DFT results

When the aqueous cleavage of the Si-O bond of Si(CH3)-O at a corner of the cage Si4O6, whose other corners bear H (a cluster model of a low-k organosilicate) by OH⁻ (3 further explicit waters, etchant at 1 mol/L, associative path) is calculated with ωB97M-V/C-PCM//B3LYP-D4 (remark: this method missed its lab check), the ΔG(separated reactants → reactant complex) at 25 °C is 43.4 kJ/mol, the ΔG‡(TS1) vs. separated reactants (Si–O formation, 25 °C) is 53.2 kJ/mol, the relative Gibbs energy of the intermediate adduct (25 °C, separated reactants taken as zero) is 1.3 kJ/mol, the Gibbs free energy change ΔG on going from the separated reactants to the second TS (Si–O scission) at 25 °C is 5.0 kJ/mol and the relative Gibbs energy of the post-reaction complex (25 °C, separated reactants as zero) is -82.5 kJ/mol.
When the bond scission of adsorbed CH₃C(O)CC(CH₂)O that gives CH₃C(O)CC(CH)O* and H* on iridium (211) is calculated with harmonic transition-state theory on optB88-vdW//rev-vdW-DF2 (remark: the same calculation in rev-vdW-DF2 missed its lab check on barriers), the decadic logarithm of the forward rate coefficient in s⁻¹ at 200 °C is 5.9, the decadic logarithm of the forward rate coefficient in s⁻¹ at 300 °C is 7.1, the decadic logarithm of the forward rate coefficient in s⁻¹ at 400 °C is 8.0 and the log10 of the reverse rate constant in s⁻¹ at 300 °C, per site at unit coverages is 4.9.
We ran DFT (PBEsol) on a TiO₂/SnO₂ superlattice (rutile phase, (110) stacking) (3 and 1 cation planes in turn, stress-free, space group P1, the ideal rutile cell's axes a ≤ b) (remark: not checked against measurements; the rutile cell can't hold a distortion that may lower it; the cell is polar, so this may be a frozen ferroelectric's response; undoped rutile TiO2 comes out much too soft) and found that its point-charge polarization with formal ionic charges is 7.2 μC/cm².
When Cl₂ on hydroxylated monoclinic HfO₂(-111) with 2.3 terminal and 2.3 bridging OH per nm² (molecular adsorbate, areal density 0.76 nm⁻²) is calculated with rev-vdW-DF2//r²SCAN+rVV10 (remark: not checked against measurements), the E_slab+ads − E_slab − E_ads,free is -0.68 eV.
We ran PBE0-D3(BJ) on the gas-phase reaction SiPh(NMe2)3 → Si(NMe2)3 + Ph (remark: not checked against measurements) and found that its BDE at 298 K is 414.8 kJ/mol and its entropy change of the reaction at 298 K and 1 bar is 210 J/(mol K).
When the loss of Br⁻ from AlOBr on gas-phase electron attachment to leave neutral AlO is calculated with r²SCAN-D4//ωB97X-D3(BJ) (remark: not checked against measurements), the thermochemical threshold Eth(0 K) is 0.38 eV.
We ran DFT (PBEsol) on Al on Mo's site in a stack of amorphous Al2O3 between Mo(110) electrodes (in the interfacial atomic layer of the electrode at interface 1, 3 Al and 10 Mo nearest neighbours, areal density 8.9×10¹³ cm⁻²) (remark: one site in one model) and found that its Bader charge of the Al atom is 0.75 e.
When an O atom (bonded to 1 In, 1 Ga and 1 Zn; 3.27 Å from the defect) at an O vacancy holding one H (charge -1; as H on metal; the missing O was bonded to 2 In and 2 Zn; nearest metals Zn at 2.0 Å, Zn at 2.1 Å, In at 2.1 Å, In at 2.3 Å and In at 3.7 Å) in a-In–Ga–Zn–O with cation ratio In:Ga:Zn = 5:1:6 is calculated with DFT (r2SCAN) (remark: such values missed their lab check; a learned potential made the glass; metals trap two of the electrons, and in HSE06 such forms are almost never as stable as charge +1; includes a lasting rearrangement of the glass), the C_Q (e²qQ/h) of ¹⁷O is 5.27 MHz and the EFG asymmetry parameter η is 0.37.
When a Ga atom (bonded to 5 O at 1.91 to 1.98 Å) in amorphous phase of InGaZnO₄ (3 K/ps quench) (pristine structure from quench run 4) is calculated with LAK on r²SCAN geometries (remark: such values missed their lab check; a learned potential made the glass; the sign means little, as η is near 1), the C_Q (e²qQ/h) of ⁷¹Ga is 10.1 MHz.
We ran r²SCAN on r²SCAN+rVV10 geometries on the reaction Si-C + NH3 → Si-NH2 + H-C of one molecule with one Si-C bond in SiCO glass without hydrogen (carbon content 9 at.%, represented by Si₄₂C₁₀O₆₄) (single typical site, bond length 1.89 Å, target Si coordination: 2 O and 2 C, leaving C coordination: 4 Si, angles to the bond at C: 84°, 103°, 112°) (remark: the same calculation in r2SCAN+rVV10 missed its lab check on reaction energies; the glass is a bond-switching model; other bonds change too) and found that its ΔrE relative to the infinitely separated molecule and glass, negative if exoergic is 1.14 eV.
We ran r²SCAN+rVV10 on Ce-doped Pbcn Hf₀.₂₅Zr₀.₇₅O₂ (3.12 cat.% Ce) (zero pressure, one Zr₂₄Hf₇CeO₆₄ SQS) and found that its average QTAIM atomic charge of Ce is 2.43 e, its average QTAIM atomic charge of Zr is 2.70 e, its average QTAIM atomic charge of Hf is 2.74 e and its average QTAIM atomic charge of O is -1.35 e.
When a C atom (bonded to 3 H and C) of intact adsorbed acetic acid on uncovered (100) face of Si₀.₅Ge₀.₅, reconstructed into asymmetric dimers with primitive (2×2) periodicity (surface concentration Γ = 0.82 nm⁻²) is calculated with r²SCAN ΔSCF on r²SCAN+rVV10 geometries (remark: not checked against measurements; one random arrangement of the alloy), the initial-state C 1s CLS vs. C with 3 H and one C as nearest neighbors in AcOH vapor is 1.50 eV.
When Na incorporated on the Ga sublattice in zinc-blende GaAs (space group F-43m) (defect charge -2, concentration 1e20 cm⁻³, carrier-phonon scattering not included) is calculated with HSE06 (partly with r²SCAN force constants) + T-matrix and Boltzmann transport (remark: the same calculation in r2SCAN missed its lab check on dopants that give free carriers; the defect's scattering is probably a little low), the 300 K lattice thermal conductivity with phonon MFPs boundary-limited to 20 nm is 5.33 W/(m K), the 300 K lattice thermal conductivity with phonon MFPs boundary-limited to 100 nm is 9.61 W/(m K) and the 300 K lattice thermal conductivity with phonon MFPs boundary-limited to 1000 nm is 14.7 W/(m K).
We ran r²SCAN on r²SCAN+rVV10 geometries on reacted Pt(MeCp)Me3 (split into C3H9Pt (on Si and Ti) and C6H7 (on Ti)) on pristine (001) facet of C54-type TiSi₂ (surface concentration Γ = 0.64 nm⁻²) (remark: the thin slab distorts; the surface is metastable, as it has a lower form; other products may be lower) and found that its work function after adsorption is 3.51 eV.
When an In atom (bonded to 5 O; 3.48 Å from the defect) at an O vacancy (charge +2; the missing O was bonded to 3 In and 1 Ga; nearest metals Ga at 2.1 Å, In at 2.5 Å, In at 2.5 Å, In at 2.6 Å and Zn at 2.8 Å) in a-In–Ga–Zn–O with cation ratio In:Ga:Zn = 4:1:1 is calculated with DFT (r2SCAN) (remark: not checked against measurements; a learned potential made the glass; without the cell's charged background, about 0.2 eV higher per unit of positive charge; with the core hole its sign may differ), the initial-state In 1s binding energy relative to the average for indium in the defect-free film is 0.04 eV and the initial-state contribution to the In 1s binding energy shift, referenced to the same atom with no defect present is 0.27 eV.
We ran LAK on r²SCAN geometries on an O atom (bonded to 3 In and 1 Zn; 2.53 Å from the defect) at interstitial H (charge +1; as a hydroxyl; nearest metals Zn at 2.2 Å, Ga at 2.4 Å, In at 2.5 Å, In at 2.8 Å and In at 2.9 Å) in a-In–Ga–Zn–O with cation ratio In:Ga:Zn = 5:1:3 (remark: such values missed their lab check; a learned potential made the glass) and found that its C_Q (e²qQ/h) of ¹⁷O is 2.11 MHz.
When the reactant complex of the gas-phase reaction Si(CH3)3(N(CH3)2) + HOSiH2OSiH2OH → Si(CH3)3(OSiH2OSiH2OH) + HN(CH3)2 (singlet; second reactant: a molecular model of a pair of neighbouring silanols; surface modeled: silica) is calculated with ωB97X-D3(BJ), the ΔS(298 K, 1 bar) relative to separated reactants is -196.6 J/(mol K) and the Hirshfeld fragment charge (first reactant) is 0.16 e.
When a Ga atom (neighbours O at 1.78, 1.85 and 1.90 Å; H at 1.59 Å; nearest metal In at 3.08 Å; 1.59 Å from the defect) at an O vacancy holding one H (charge -1; as H on metal; the missing O was bonded to 2 In and 1 Ga; nearest metals Ga at 1.8 Å, In at 2.2 Å, In at 2.2 Å, Ga at 3.4 Å and In at 3.5 Å) in a-In–Ga–Zn–O with cation ratio In:Ga:Zn = 2:3:1 is calculated with DFT (r2SCAN) (remark: such values missed their lab check; a learned potential made the glass; it may ionize in a larger cell; metals trap two of the electrons, and in HSE06 such forms are almost never as stable as charge +1; includes a lasting rearrangement of the glass), the C_Q (e²qQ/h) of ⁷¹Ga is -24.1 MHz and the EFG asymmetry parameter η is 0.61.
When solid Mo(C5H4tBu)2Br2 (molecular lattice, space group P21212, primitive-cell Z = 2) is calculated with rev-vdW-DF2 (remark: this method missed its lab check on differences between like compounds; this functional's sublimation energies depend on the pseudopotentials), the electronic sublimation energy (no vibrational corrections) is 155.6 kJ/mol, the subl. enthalpy (298 K) is 150.9 kJ/mol, the crystal dissociation energy into unrelaxed monomers is 173.7 kJ/mol and the intramolecular energy change on going from the crystal conformation to the relaxed gas-phase conformation is -18.1 kJ/mol.
When a superlattice of alternating (001) layers of rock-salt MgO and BeO (3:1 cation-layer sequence, relaxed to zero stress, P21, apc ≤ bpc) is calculated with DFT (PBEsol) (remark: the same calculation in r2SCAN+rVV10 missed its lab check; functionals give different space groups), the frequency of the soft mode polarized along a is 288 1/cm, the soft-mode wavenumber along b is 302 1/cm, the soft phonon frequency for polarization along c is 195 1/cm, the soft-mode fraction of the ionic dielectric constant along a is 0.14, the fraction of the b-axis ionic permittivity due to the soft mode is 0.13 and the fractional soft-mode contribution to ε_ion along c is 0.28.
We ran hybrid DFT (HSE06) on As incorporated on the O sublattice in Al₅Y₃O₁₂ garnet (remark: not checked against measurements) and found that its zero-phonon energy for hole capture at a centre of charge -1 is 3.94 eV, its E_rel (h⁺ capture at q = -1) is 1.09 eV, its mean energy of the phonons coupled to hole capture by a centre of charge -1 is 65 meV, its lower limit on the Huang–Rhys factor for hole capture by a center of charge -1 is 16.7, its classical barrier ΔEb for non-radiative hole capture in the -1 charge state is 1.85 eV and its PL peak position for radiative hole capture by the -1 charge state is 2.85 eV.
When a free-standing 0.75 nm thick (100) film of RuAl (space group Pm-3m) (5 atomic layers, both faces Al-terminated, with 5.6 F atoms/nm² adsorbed in an ordered layer on the top face) is calculated with RPBE on rescaled r²SCAN geometries, the DOS at EF per conductor atom is 0.402 states/(eV atom).
When gaseous PH2(CF3) (name: (trifluoromethyl)phosphine) is calculated with B2GP-PLYP-D3(BJ)//ωB97X-D3(BJ), the vertical IP is 11.03 eV.
We ran CCSD(T)//ωB97X-D3(BJ) on electron-impact ion-pair formation from gas-phase CHF₂CF₂ giving CHF₂CF⁺ and F⁻ (parent molecule: 1,1,2,2-tetrafluoroethyl radical) (remark: not checked against measurements) and found that its thermochemical threshold Eth(0 K) is 11.45 eV.